{"formula": "hydroxyl-terminated monoclinic HfO2 (-111) (terminal OH: 2.3 nm⁻², bridging OH: 2.3 nm⁻², H2O: 2.3 nm⁻²)", "case": "surface Hf atom (bonded to 6 O, and to N of the adsorbate; 1.9 Å below the adsorbate-free surface's top heavy atom) beside intact adsorbed pyridine, coverage 0.76 per nm²", "xc": "r2SCAN ΔSCF on r2SCAN+rVV10 geometries", "remark": "its lab check passed, but had no case like this; its calibration, in a metal, may not carry over; less sure for a transition metal in a compound", "Hf 4f7/2 binding energy (referenced to the vacuum level of the adsorbate-free surface, calibrated to one measured line) [eV]": 21.07}